Simulation summary

Ge(111) with one H on each top Ge atom, etch step (*Ge)2GeI2 + I(g) → (*Ge)GeI3 + *Ge• (I• breaking the Ge-Ge back bond; once the site has reacted with 1 HI), 1.25 nm² cell / HSE06-D3(BJ)//r²SCAN+rVV10 (remark: this method missed its lab check on barriers; its electronic state is in doubt; semilocal DFT tends to lower or remove radicals' barriers) / activation energy E$_{a}$, referenced to the adsorbed state: 0.54 eV / E$_{a}$,rev: 0.37 eV
amorphous In-Ga-Zn oxide (In:Ga:Zn = 3:1:1), In atom (neighbours O at 2.07, 2.08 and 2.09 Å; H at 1.71 Å; nearest metal Zn at 3.05 Å; 1.71 Å from the defect) at an O vacancy holding one H (charge -1; as H on metal; the missing O was bonded to 3 In and 1 Ga; nearest metals Ga at 1.6 Å, In at 1.8 Å, In at 2.3 Å, In at 2.7 Å and In at 3.4 Å) / r²SCAN ΔSCF (remark: not checked against measurements; a learned potential made the glass; metals trap two of the electrons, and in HSE06 such forms are almost never as stable as charge +1; without the cell's charged background, about 0.2 eV higher per unit of positive charge) / In 3d core-level binding energy shift relative to the In average in the defect-free film: -0.08 eV
rocksalt magnesium oxide, lithium–hydrogen defect pair (Li$_{Mg}$–H$_{i}$), charge 0, Cs symmetry, atom: the defect's H, with 1 O, 1 Li and 1 Mg as neighbours / r2SCAN meta-GGA / largest eigenvalue of the on-site force-constant matrix (all other atoms held fixed): 42.8 eV/Å² / middle eigenvalue of the on-site force-constant matrix with all other atoms held fixed: 5.07 eV/Å² / lowest eigenvalue of the single-atom Hessian (all other atoms frozen): 1.04 eV/Å² / E$_{ZP}$(H) − E$_{ZP}$(D) in the harmonic approximation: 89 meV
interstitial Ni in amorphous ZnSnO$_{3}$, charge +3, Fermi level at mid-gap, mean over cells' lowest sites / r2SCAN meta-GGA (remark: not checked against measurements; a learned potential made the glass; charge or spin leaves the guest in some cells) / E$_{sol}$ (ref. bulk Ni): -0.60 eV / solution energy relative to a free Ni atom: -5.19 eV
polar orthorhombic hafnia in Pca2$_{1}$, no. 29, oxygen–oxygen defect pair (O$_{i}$–O$_{i}$), charge +1, spin 1/2, about C1 symmetry, nucleus: O with 1 O at 1.43 Å and 2 Hf at 2.07 to 2.11 Å, part of the defect, 2.54 Å from the atom with the most spin / PBEsol on HSE06 geometries (remark: this charge is never the stable one; the electron may be partly the host's own) / ¹⁷O isotropic hyperfine coupling constant: -1.99 MHz / ¹⁷O dipolar hyperfine coupling T (A∥ = a$_{iso}$ + 2T): -11.4 MHz / quadrupolar coupling constant χ of oxygen-17: -16.6 MHz / Voronoi spin population of the atom: 0.062 electrons
P replacing In near the interface of Al$_{2}$O$_{3}$ on In-terminated InP(001), 0.9 Å into the InP from interface 1, the upper cation-terminated (001) face of InP against Al2O3, at a site bonded to 2 O + 2 P / HSE06 hybrid DFT (remark: one site in one model; includes a wider rearrangement of the stack; this method missed its lab check; includes rebonding) / 1D configuration coordinate offset ΔQ, charge states +2/0: 11.5 amu^½ Å
pristine Pt(111), Si atom (in C6H14NSi; bonded to N, and to 3 Pt of the surface) of reacted SiH3(NiPr2) (split into C6H14NSi (on Pt) and 3 × H (on Pt)), coverage 0.94 per nm² / PBEsol ΔSCF on r²SCAN+rVV10 geometries (remark: its lab check passed, but had no case like this; other products may be lower) / BE(Si 2p3/2) relative to the Fermi edge with single-line experimental calibration: 99.83 eV
cubic (zinc blende) ZnO with 4.17 cation% substitutional Na and compensating O vacancies (2.08% of O sites), stress-free, one quasi-random Zn46Na2O47 cell / HSE06 on r²SCAN+rVV10 geometries (remark: this method missed its lab check) / calculated band gap E$_{g}$ (counting any defect levels): 2.33 eV
interstitial Co in amorphous SrTiO$_{3}$, charge 0, mean over cells / HSE06 on r²SCAN geometries (remark: not checked against measurements; a learned potential made the glass; charge or spin leaves the guest in some cells) / E$_{m}$ for migration 10 Å away from the lowest-energy site: 1.16 eV
amorphous In-Ga-O with In:Ga = 3:1, O atom (bonded to 3 In; to 4 In without the defect; 3.35 Å from the defect) at interstitial H (charge -1; as a hydroxyl; nearest metals In at 2.6 Å, In at 2.6 Å, In at 3.0 Å, In at 3.0 Å and Ga at 3.2 Å) / HSE06 on r²SCAN geometries (remark: such values missed their lab check; a learned potential made the glass; it may ionize in a larger cell; metals trap two of the electrons, and in HSE06 such forms are almost never as stable as charge +1; includes a lasting rearrangement of the glass) / C_Q (e²qQ/h) of ¹⁷O: 5.47 MHz
gaseous HfCl2, name: hafnium dichloride / G0W0@ωB97X-D3(BJ)//ωB97X-D3(BJ) (remark: not checked against measurements) / binding energy of occupied level 7, counted from the highest, with levels of like energy grouped: 25.0 eV
cubic boron arsenide, bismuth substitutional on boron, in its lowest form at each charge / HSE06 hybrid DFT (remark: not checked against measurements) / one third of the trace of the isotropic elastic dipole tensor, Tr(P)/3, in the +1 charge state with the Fermi energy at the valence-band edge (positive if the defect expands the lattice): 25.9 eV